First-principles data

Cd4SSeTe2 (Pm)
functional: r²SCAN+rVV10
remark: doubtful: it includes the strain energy of another functional's geometry
ΔHf: -0.60 eV/atom

Hg₃Bi (Fm-3m, #225)
functional: PET-OMat-S (machine-learned potential)
remark: without LO-TO splitting
highest phonon wavenumber at q = 0 (without LO–TO splitting): 46 cm^-1

Mg2H2GeO5 (Imm2)
functional: DFT (PBEsol)
maximum first-shell bond length around germanium: 1.787 Å

ordered CdS₀.₂₅Se₀.₅Te₀.₂₅ (P3m1, #156), (0001) biaxial strain, ε = +1%
functional: Stillinger-Weber (force field)
remark: without LO-TO splitting
highest phonon wavenumber at q = 0 (without LO–TO splitting): 347 cm^-1

ScHf₂TaO₈ (I-4, #82), (001) biaxial strain, ε = +2%
functional: DFT (PBE)
effective mass of electrons: 1.76 m_0

Ta₃Ga (Cmmm, #65)
functional: LAK
N(E) within ~0.2 eV of EF: 0.718 states/eV per atom
average vF: 4.373 10⁵ m/s

ordered Sn₀.₅Ge₀.₅Te (P4/nmm, #129)
functional: WC
remark: doubtful
N(E) within ~0.2 eV of EF: 0.455 states/eV per atom

NbTiO4 (Cmmm)
functional: DFT (PBE)
cell length a: 6.683 Å
b: 6.825 Å
cell length c: 2.984 Å
crystallographic density Dx: 4.997 g/cc
average nearest-neighbor distance ⟨dNN⟩: 2.003 Å

Sc₂LuAlO₆ (P-6m2, #187)
functional: r2SCAN meta-GGA
calculated smallest valence-to-conduction band gap at the same k-point: 4.115 eV

MoCrC₂ (P6₃/mmc, #194)
functional: PET-OMat-S (machine-learned potential)
ΔHf: -0.02 eV/atom

anhydrite (calcium sulfate)
functional: HSE06@PBE
calculated energy band gap: 8.11 eV

TaTiAl₁₀ (P312, #149)
functional: PET-OMat-S (machine-learned potential)
V/N: 16.3 Å3/atom